Simulation summary

| compound | symmetry | lab value | method | formation energy [eV atom⁻¹] |
|---|---|---|---|---|
| Fe<sub>7</sub>As | I4/mmm, #139 | - | r²SCAN | -0.02 |
| potassium tetrafluorozincate | I4/mmm, #139 | - | r2SCAN0 | -2.96 |
| PtNaGe | I-42m, #121 | - | r²SCAN | -0.49 |
| VTiLiO<sub>4</sub> | Imma, #74 | - | r²SCAN | -2.89 |
| Ba2MnRhO6 | C2/m | - | r2SCAN+U | -2.21 |
| PdBaF<sub>4</sub> | P4<sub>2</sub>/mmc, #131 | - | r²SCAN | -2.77 |
| vanadium monoxide | Pm-3m, #221 | VO (face-centred cubic, Fm-3m): formation enthalpy -431.8 kJ/mol, or -2.238 eV/atom (298 K) | r²SCAN | -2.20 |
| Ac2HAsO2 | Imm2 | - | LDA | -2.43 |
| VFeO<sub>3</sub> | Cmcm, #63 | - | r2SCAN+U | -2.08 |
| TiHf<sub>2</sub>O<sub>6</sub> | C2/c, #15 | - | GGA-PBE | -3.28 |
| IrRhMn<sub>6</sub>N | Pmmm, #47 | - | r²SCAN | -0.41 |
| manganese(IV) oxyhydroxide | Cm, #8 | - | r2SCAN+U | -1.44 |